Computed values

GGA-PBEsol gives the lanthanum protactinium oxide LaPaO4 [I41/amd] a net magnetization of 0.0 μ_B/atom. r²SCAN+rVV10 predicts that Bi2Te3-type In2Te3 has a formation energy of -0.4 eV/atom. When In2Te3 (F-43m) is measured, the formation enthalpy is -47 kcal/mol (298 K). r²SCAN predicts that the vanadium carbide V2C [P-3m1] has a net magnetization of 0.0 μ_B/atom. DD-RSH-CAM with spin-orbit coupling predicts that the strontium oxide SrO3 [Aea2] has a calculated VBM–CBM gap of 7.3 eV.